DFT results

DFT (LDA) run on monoclinic CdMnCl4 (cadmium manganese chloride) (C2/m, no. 12), 2D sheet, 1 ML finished: E_vac − E_VBM = 6.5 eV